Ba24NiHf5O36 [P-3] by r²SCAN => energy of formation -3.0 eV/atom
LiGd4Pd2Sb [I4/mcm], (112) facet by r²SCAN => work function 2.9 eV
L10 FeNi [P4/mmm], (001) facet by r²SCAN => surface energy 2.6 J/m2
InAlO3 [P63/mmc], (21-30) facet by r2SCAN+rVV10 => surface energy 1.6 J/m2